Compound, Case, Method, Remark, Additional s electron count in the atom's sphere compared with its defect-free value
low-density a-InGaZnO₄ model with ρ = 5.53 g·cm⁻³, "In atom (with a share of the trapped electrons; neighbours O at 2.13, 2.17, 2.21 and 2.27 Å; nearest metal In at 2.76 Å; 2.05 Å from the defect) at an O vacancy (charge 0; the missing O was bonded to 4 In; nearest metals In at 2.0 Å, In at 2.1 Å, In at 2.5 Å, In at 2.5 Å and Ga at 3.5 Å)", r2SCAN meta-GGA, a learned potential made the glass, 0.11
a-GaZnO (Ga:Zn = 1:2), "Ga atom (with a share of the trapped electrons; neighbours O at 1.85, 1.91 and 1.99 Å; nearest metal Ga at 2.42 Å; 1.72 Å from the defect) at an O vacancy (charge 0; the missing O was bonded to 2 Ga and 2 Zn; nearest metals Ga at 1.6 Å, Ga at 1.7 Å, Zn at 2.6 Å, Zn at 2.8 Å and Zn at 3.3 Å)", r2SCAN meta-GGA, a learned potential made the glass; includes a lasting rearrangement of the glass, 0.12
non-crystalline In–Ga–Zn oxide with [In]:[Ga]:[Zn] = 2:1:2, "Ga atom (with a share of the trapped electrons; neighbours O at 1.91, 1.96 and 1.99 Å; nearest metal Ga at 2.54 Å; 1.62 Å from the defect) at an O vacancy (charge 0; the missing O was bonded to 1 In and 2 Ga; nearest metals Ga at 1.6 Å, Ga at 1.6 Å, In at 2.7 Å, Ga at 3.2 Å and Zn at 3.3 Å)", r2SCAN meta-GGA, a learned potential made the glass, 0.09
non-crystalline In–Ga–Zn oxide with [In]:[Ga]:[Zn] = 2:1:1, "Ga atom (with a share of the trapped electrons; neighbours O at 1.84, 1.98 and 2.01 Å; nearest metal Zn at 2.45 Å; 1.68 Å from the defect) at an O vacancy (charge 0; the missing O was bonded to 1 In, 1 Ga and 1 Zn; nearest metals Zn at 1.5 Å, Ga at 1.7 Å, In at 2.1 Å, Ga at 2.9 Å and Zn at 3.5 Å)", r2SCAN meta-GGA, a learned potential made the glass, 0.09
non-crystalline In–Ga–Zn oxide with [In]:[Ga]:[Zn] = 1:4:1, "In atom (with a share of the trapped electrons; neighbours O at 2.11, 2.22, 2.22, 2.37 and 2.39 Å; nearest metal Ga at 2.77 Å; 1.86 Å from the defect) at an O vacancy holding one H (charge -1; as H on metal; the missing O was bonded to 1 In and 2 Ga; nearest metals Ga at 1.4 Å, In at 1.9 Å, Ga at 2.1 Å, In at 3.4 Å and Ga at 3.5 Å)", r2SCAN meta-GGA, "a learned potential made the glass; metals trap two of the electrons, and in HSE06 such forms are almost never as stable as charge +1", 0.12
amorphous In-Ga-Zn oxide (In:Ga:Zn = 4:1:1), "In atom (with a share of the trapped electrons; neighbours O at 2.12, 2.16, 2.21 and 2.24 Å; nearest metal Ga at 2.77 Å; 2.04 Å from the defect) at an O vacancy (charge 0; the missing O was bonded to 2 In, 1 Ga and 1 Zn; nearest metals Ga at 1.3 Å, In at 2.0 Å, In at 2.4 Å, Zn at 2.5 Å and In at 3.5 Å)", r2SCAN meta-GGA, a learned potential made the glass, 0.09